With r²SCAN, we obtain for YSc3O6 (P3m1, #156) a theoretical density of 4.562 g cm⁻³, an average distance from each atom to its closest neighbor of 2.143 Å, a cell parameter a of 3.449 Å, a c-axis lattice parameter of 11.30 Å and an average first-shell bond length around the Sc site of 2.216 Å.